First-principles data

| Compound | Space group | System | Functional | Remark | Electron band mass [m_0] | observed |
|---|---|---|---|---|---|---|
| CsKH6SnO6 | R3 | - | GLLB-SC | - | 0.52 | - |
| CsGe₃P₃ | No. 26 | - | PBE | - | 0.51 | - |
| TiSn₂S₆ | No. 164 | +1.2% biaxial strain parallel to (0001) | PBE+D3(BJ) | doubtful | 1.04 | - |
| WO₃ | No. 129 | -0.5% biaxial strain parallel to (100) | r2SCAN | doubtful | 0.27 | unstrained WO3 (P21/c): electron mass = 0.9 m_e (298 K, approximate value) |
| SnWO₅ | No. 107 | at p = 12 GPa | r2SCAN | doubtful | 1.11 | - |
| Ga2SeS | P3m1 | at 4.5 GPa | LDA | - | 0.32 | - |
| Zn₃TeO₆ | No. 146 | ε_biax = -3.6% in the (0001) plane, all other strains zero | PBEsol | - | 0.26 | - |
| Al₂GeSiO₇ | No. 8 | - | r2SCAN+D3(BJ)-ATM | - | 0.46 | - |
| Na₃PAs₂I₂ | No. 42 | - | PBE+D4 | doubtful | 1.36 | - |
| W₂Mo₂S₃Se₅ | No. 156 | - | LDA | - | 0.58 | - |
| SnGe₄Te₅ | No. 8 | - | PBEsol | doubtful: the gap is so narrow that the bands may be inverted | 0.14 | - |
| Si₅GeN₈ | No. 6 | uniaxial [100] strain of -1.5% | PBEsol | - | 0.48 | - |
| MgH₂TeO₅ | No. 15 | - | PBE | - | 0.52 | - |
| Cs₂SnAs₂ | No. 72 | - | PBEsol | - | 0.19 | - |
| Zn₂As₂O₇ | No. 12 | - | PBE+D3(BJ) | - | 0.29 | - |
| Al3As2Sb | P3m1 | - | PBEsol+D3(BJ) | doubtful | 0.10 | - |
| Al₃Sb₂As | No. 156 | - | r2SCAN+D3(BJ) | - | 0.14 | - |
| AuHO | No. 39 | -0.8% biaxial strain parallel to (100) | PBE+D3(BJ) | doubtful: the gap is so narrow that the bands may be inverted | 0.69 | - |
| C | No. 206 | +1.2% biaxial strain parallel to (110) | SCC-DFTB (tight binding) | - | 0.54 | unstrained C (diamond, Fd-3m): electron mass = 0.386 m_e (single crystal, conductivity, time-resolved cyclotron resonance) |
| In3Al2GaP3As3 | Cm | - | GLLB-SC | - | 0.11 | - |
| AlB₃N₄ | No. 187 | - | r2SCAN+D3(BJ) | - | 0.75 | - |
| InGa7Se7S | P3m1 | +0.75% shear strain between [1-100] and [0001] | r2SCAN+D3(BJ) | - | 0.16 | - |
| HfO2 | P42/nmc | - | PBEsol+U | - | 0.85 | - |
| WGeO₄ | No. 52 | +1% biaxial strain parallel to (010) | PBE | - | 1.88 | - |